DFT results

Ga2InN2Sb (space group #8) by DFT-PBEsol -> mean distance between the indium site and the 3 closest atoms 2.233 Å